Computed values

Q: What does r²SCAN+rVV10 give for KPbPaS4 in Imma?
A: The electron band mass is 7.40 m₀.

Task: estimate the DFT (r2SCAN) result for Na2AgCuF8 in P-1.
Answer: electron band mass 3.70 m₀

Q: What does DFT (r2SCAN) give for Mg2AlSbO6 in R3?
A: The electron band mass is 0.43 m₀.

Q: What does DFT (r2SCAN) give for KZn4As2P in P4/mmm?
A: The electron band mass is 0.25 m₀.

Q: What does r²SCAN+rVV10 give for C2H2BNF4 in P2_1?
A: The electron band mass is 13.00 m₀.

Q: What does r²SCAN+rVV10 give for SrAgSb in P6_3/mmc?
A: The electron band mass is 0.28 m₀.

Q: What does DFT (r2SCAN) give for PbZn2(BO3)2 in Pccn?
A: The electron band mass is 0.74 m₀.

Task: estimate the r²SCAN+rVV10 result for Fr2BrCl in R-3m.
Answer: electron band mass 0.35 m₀

Q: What does r²SCAN+rVV10 give for Ca2ZrSe4 in Pbam?
A: The electron band mass is 0.69 m₀.

Task: estimate the DFT (r2SCAN) result for Ta2Ir2AlSb in I-42d.
Answer: electron band mass 0.32 m₀

Task: estimate the DFT (r2SCAN) result for yttrium fluoride in P6_3/mmc.
Answer: electron band mass 3.20 m₀

Task: estimate the DFT (r2SCAN) result for K2CaH4 in I4/mmm.
Answer: electron band mass 0.99 m₀

Task: estimate the DFT (r2SCAN) result for InHf2(PO4)3 in R-3c.
Answer: electron band mass 3.00 m₀

Task: estimate the DFT (r2SCAN) result for TiFeIrGa in F-43m.
Answer: electron band mass 1.80 m₀

Task: estimate the r²SCAN+rVV10 result for NaRhTe2 in P-3m1.
Answer: electron band mass 0.27 m₀

Task: estimate the DFT (r2SCAN) result for PbCd6O8 in Fm-3m.
Answer: electron band mass 0.19 m₀